{"compound": "MoMnIr2", "space_group": "P4/mmm, #123", "system": "193Ir Mössbauer spectrum", "method": "r²SCAN", "Ir Mössbauer ΔEQ [mm/s]": 1.26, "iridium electric field gradient (Vzz) [×10²¹ V/m²]": 7.35, "asymmetry parameter of the electric field gradient at Ir": 0.84}
{"compound": "CrAuSn4", "space_group": "P4/mcc, #124", "method": "r²SCAN", "abs(CQ) for Au [MHz]": 70.6, "highest Au NQR frequency [MHz]": 35.3}
{"compound": "La5Tc2O12", "space_group": "C2/m, #12", "method": "r²SCAN", "Weiss constant θ [K]": -204, "fastest spin-wave speed [km s⁻¹]": 46}
{"compound": "GeAsSe", "space_group": "C2/m, #12", "system": "Br-for-Se substitution", "method": "DD-RSH-CAM", "(+/0) level relative to the valence band maximum [eV]": 0.82, "(+/0) level's depth below the conduction band minimum [eV]": 0.33, "(0/-) level relative to the valence band maximum [eV]": 0.87, "(0/-) level's depth below the conduction band minimum [eV]": 0.28}
{"compound": "SrLa4ON4", "space_group": "I4/m, #87", "system": "hole carriers", "method": "HSE06+SOC", "thermopower S with 1e+18 carriers/cm³ at room temperature [uV/K]": 628, "thermopower S with 1e+19 carriers/cm³ at room temperature [uV/K]": 431, "thermopower S with 1e+20 carriers/cm³ at room temperature [uV/K]": 243, "thermopower S with 1e+21 carriers/cm³ at room temperature [uV/K]": 74}
{"compound": "MgHf2O5", "space_group": "Cmcm, #63", "system": "Nb-for-Hf substitution, in the growth that favours it most", "method": "r²SCAN with HSE06 band edges", "formation energy in the +1 charge state with the Fermi level at the valence band maximum [eV]": -3.71, "formation energy in the 0 charge state with the Fermi level at the valence band maximum [eV]": 0.60, "formation energy in the -1 charge state with the Fermi level at the valence band maximum [eV]": 5.94, "formation energy in the -2 charge state with the Fermi level at the valence band maximum [eV]": 12.16, "formation energy in the -3 charge state with the Fermi level at the valence band maximum [eV]": 18.61}
{"compound": "Sr3RhO6", "space_group": "C2/m, #12", "method": "r²SCAN+SOC", "magnetic anisotropy energy density [MJ/m³]": 0.15, "magnetocrystalline anisotropy energy [meV per magnetic atom]": 0.13}
{"compound": "yttrium molybdate", "space_group": "Pba2, #32", "system": "n-type carriers", "method": "r²SCAN+SOC", "(S²σ/τ)_max at T = 900 K [×10¹⁰ W/(m K² s)]": 7.3}
{"compound": "orthorhombic Ir2Si (001)/rhombohedral Sb2TeSe2 (0001) stack", "method": "r²SCAN+rVV10 with HSE06 band edges", "remark": "this method failed a lab check: a barrier's change between two metals on one substrate", "Schottky barrier to the conduction band [eV]": 0.07, "Schottky barrier to the valence band [eV]": 0.26}
{"compound": "CsNbB2O6", "space_group": "Pmn21, #31", "system": "B self-interstitial", "method": "HSE06", "(3+/2+) level relative to the valence band maximum [eV]": 3.29}
{"compound": "Zn2SnO4", "space_group": "P4122", "system": "Sb on Sn's site, in the growth that favours it most", "method": "r²SCAN with HSE06 band edges", "remark": "further charges may be stable", "formation energy in the 0 charge state with the Fermi level at the valence band maximum [eV]": 0.47}
{"compound": "amorphous Sb56Te29Se15", "method": "r²SCAN with HSE06's shift", "remark": "a learned potential made the glass; this method failed a lab check: Tauc gap, between like materials", "calculated Tauc gap [eV]": 0.615}